Simulation summary

CH2CNCH2 adsorbed on Ni/Si-terminated NiSi(111) | rev-vdW-DF2 (remark: the surface itself rearranges) | shortest interfacial C–Si bond, adsorbate C to surface Si: 1.96 angstrom | shortest interfacial C–Ni bond, adsorbate C to surface Ni: 1.95 angstrom | shortest interfacial N–Si bond, adsorbate N to surface Si: 1.83 angstrom | longest C-H bond length in the adsorbate: 1.10 angstrom | adsorbate C–C bond length: 1.46 angstrom | longest C-N bond length in the adsorbate: 1.47 angstrom